Calculated properties

Se on Si's site next to Se on Si's site in diamond cubic Si (Fd-3m) (in its lowest form at each charge) was studied in r2SCAN, where its lowest eigenvalue of the elastic dipole tensor in charge state +1, with the Fermi level at the VBM (positive for lattice expansion) equals 3.1 eV, its elastic dipole tensor, middle principal component, q = +1, EF at VBM, positive if the defect expands the lattice equals 3.1 eV and its largest principal value of the elastic dipole tensor in charge state +1 with the Fermi level at the VBM (positive for lattice expansion) equals 13.3 eV.
La_Al-Si_Al in alpha-Al2O3 (R-3c) (charge-state-specific ground-state geometry) was studied in HSE06 (remark: the pair may not be bound; the supercell may bias an open shell's anisotropy; not checked against measurements), where its lowest eigenvalue of the elastic dipole tensor in charge state +2, with the Fermi level at the VBM (positive for lattice expansion) equals 20.6 eV, its elastic dipole tensor, middle principal component, q = +2, EF at VBM, positive if the defect expands the lattice equals 25.4 eV and its largest principal value of the elastic dipole tensor in charge state +2 with the Fermi level at the VBM (positive for lattice expansion) equals 30.3 eV.
As_Ga-Mg_Ga in ZB GaAs (charge-state-specific ground-state geometry) was studied in DD-r2SCAN, where its lowest eigenvalue of the elastic dipole tensor in charge state 0 (positive for lattice expansion) equals 4.9 eV, its second-largest principal component of the elastic dipole tensor for charge state 0 (positive if the defect expands the lattice) equals 7.2 eV and its elastic dipole tensor, max. principal value (q = 0, > 0 for expansion) equals 8.0 eV.
Mn_Ga-P_N in α-GaN (charge-state-specific ground-state geometry) was studied in r2SCAN (remark: not checked against measurements), where its lowest eigenvalue of the elastic dipole tensor in charge state +1, with the Fermi level at the VBM (positive for lattice expansion) equals 9.4 eV, its elastic dipole tensor, middle principal component, q = +1, EF at VBM, positive if the defect expands the lattice equals 15.3 eV and its largest principal value of the elastic dipole tensor in charge state +1 with the Fermi level at the VBM (positive for lattice expansion) equals 22.0 eV.
Y_Zr-Y_Zr in zircon-type ZrSiO4 (charge-state-specific ground-state geometry) was studied in HSE06 (remark: the spin is unsure; the supercell may bias an open shell's anisotropy; not checked against measurements), where its lowest eigenvalue of the elastic dipole tensor in charge state 0 (positive for lattice expansion) equals 20.5 eV, its second-largest principal component of the elastic dipole tensor for charge state 0 (positive if the defect expands the lattice) equals 25.2 eV and its elastic dipole tensor, max. principal value (q = 0, > 0 for expansion) equals 29.7 eV.
Within HSEsol, a vacancy of O next to a vacancy of Si in alpha-quartz SiO2 (P3221) (in its lowest form at each charge) (remark: the supercell may bias an open shell's anisotropy; depends on the cell's size; not checked against measurements) is found to have a lowest eigenvalue of the elastic dipole tensor in charge state -1, with the Fermi level at the VBM (positive for lattice expansion) of -26.6 eV, an elastic dipole tensor, middle principal component, q = -1, EF at VBM, positive if the defect expands the lattice of 1.3 eV and a largest principal value of the elastic dipole tensor in charge state -1 with the Fermi level at the VBM (positive for lattice expansion) of 10.9 eV.
Within HSE06, a Nb_Si center in 4H-SiC (charge-state-specific ground-state geometry) (remark: not checked against measurements) is found to have a lowest eigenvalue of the elastic dipole tensor in charge state 0 (positive for lattice expansion) of 6.8 eV, a second-largest principal component of the elastic dipole tensor for charge state 0 (positive if the defect expands the lattice) of 13.0 eV and an elastic dipole tensor, max. principal value (q = 0, > 0 for expansion) of 16.8 eV.
Sc on Mg's site next to Ti on Mg's site in MgO (Fm-3m) (in its lowest form at each charge) was studied in r2SCAN (remark: the pair may not be bound; the supercell may bias an open shell's anisotropy; not checked against measurements), where its lowest eigenvalue of the elastic dipole tensor in charge state +2, with the Fermi level at the VBM (positive for lattice expansion) equals 7.4 eV, its elastic dipole tensor, middle principal component, q = +2, EF at VBM, positive if the defect expands the lattice equals 8.5 eV and its largest principal value of the elastic dipole tensor in charge state +2 with the Fermi level at the VBM (positive for lattice expansion) equals 9.7 eV.
Be_Ga-S_As in CuAu-I ordered InGaAs2 (P-4m2) (atomically ordered alloy, global-minimum geometry for each charge state q) was studied in DD-r2SCAN (remark: not checked against measurements), where its lowest eigenvalue of the elastic dipole tensor in charge state 0 (positive for lattice expansion) equals -7.5 eV, its second-largest principal component of the elastic dipole tensor for charge state 0 (positive if the defect expands the lattice) equals -7.1 eV and its elastic dipole tensor, max. principal value (q = 0, > 0 for expansion) equals -6.5 eV.
N_O-Sr_Hf in HfZrO4 (hafnium zirconium oxide) (Pc) (atomically ordered alloy, global-minimum geometry for each charge state q) was studied in HSE06 (remark: the supercell may bias an open shell's anisotropy; not checked against measurements), where its lowest eigenvalue of the elastic dipole tensor in charge state +2, with the Fermi level at the VBM (positive for lattice expansion) equals 15.6 eV, its elastic dipole tensor, middle principal component, q = +2, EF at VBM, positive if the defect expands the lattice equals 22.6 eV and its largest principal value of the elastic dipole tensor in charge state +2 with the Fermi level at the VBM (positive for lattice expansion) equals 34.4 eV.
Ge_La-Ge_La in hexagonal La2O3 (charge-state-specific ground-state geometry) was studied in DD-r2SCAN (remark: the pair may not be bound; not checked against measurements), where its lowest eigenvalue of the elastic dipole tensor in charge state +2, with the Fermi level at the VBM (positive for lattice expansion) equals -28.3 eV, its elastic dipole tensor, middle principal component, q = +2, EF at VBM, positive if the defect expands the lattice equals -5.6 eV and its largest principal value of the elastic dipole tensor in charge state +2 with the Fermi level at the VBM (positive for lattice expansion) equals 5.3 eV.
Within HSE06, Al_Si-P_Si in Si2N2O (Cmc21) (charge-state-specific ground-state geometry) (remark: not checked against measurements) is found to have a lowest eigenvalue of the elastic dipole tensor in charge state 0 (positive for lattice expansion) of 0.4 eV, a second-largest principal component of the elastic dipole tensor for charge state 0 (positive if the defect expands the lattice) of 1.2 eV and an elastic dipole tensor, max. principal value (q = 0, > 0 for expansion) of 3.1 eV.
A C_i center in c-BAs (in the most stable geometry along its diffusion pathway) was studied in r2SCAN (remark: not checked against measurements), where its lowest eigenvalue of the elastic dipole tensor in charge state -2, with the Fermi level at the VBM (positive for lattice expansion) equals -2.6 eV, its elastic dipole tensor, middle principal component, q = -2, EF at VBM, positive if the defect expands the lattice equals 4.9 eV and its largest principal value of the elastic dipole tensor in charge state -2 with the Fermi level at the VBM (positive for lattice expansion) equals 28.4 eV.
Si on In's site next to a vacancy of In in zinc-blende InP (F-43m) (in its lowest form at each charge) was studied in r2SCAN, where its lowest eigenvalue of the elastic dipole tensor in charge state -1, with the Fermi level at the VBM (positive for lattice expansion) equals -18.5 eV, its elastic dipole tensor, middle principal component, q = -1, EF at VBM, positive if the defect expands the lattice equals -14.1 eV and its largest principal value of the elastic dipole tensor in charge state -1 with the Fermi level at the VBM (positive for lattice expansion) equals -11.4 eV.
Within r2SCAN, Ge_Al-Zr_Al in wurtzite AlN (charge-state-specific ground-state geometry) (remark: not checked against measurements) is found to have a lowest eigenvalue of the elastic dipole tensor in charge state 0 (positive for lattice expansion) of 12.1 eV, a second-largest principal component of the elastic dipole tensor for charge state 0 (positive if the defect expands the lattice) of 20.2 eV and an elastic dipole tensor, max. principal value (q = 0, > 0 for expansion) of 27.5 eV.
A S_i center in cubic CaF2 (in the most stable geometry along its diffusion pathway) was studied in DD-r2SCAN (remark: a rival form or path lies close; not checked against measurements), where its lowest eigenvalue of the elastic dipole tensor in charge state +2, with the Fermi level at the VBM (positive for lattice expansion) equals 16.2 eV, its elastic dipole tensor, middle principal component, q = +2, EF at VBM, positive if the defect expands the lattice equals 16.3 eV and its largest principal value of the elastic dipole tensor in charge state +2 with the Fermi level at the VBM (positive for lattice expansion) equals 17.5 eV.